Simulation summary

1. AgPt7Ge2 [Cm]: r²SCAN mean distance between the silver site and the 11 closest atoms 2.822 Å